According to r²SCAN+rVV10, a (100)-oriented surface of thallium erbium chloride Tl$_2$ErCl$_5$ (Pnma) (remark: 4f levels left out) has an ionization energy of 6.45 eV. According to r2SCAN, a (110)-oriented surface of α-manganese molybdate has an ionization energy of 5.37 eV.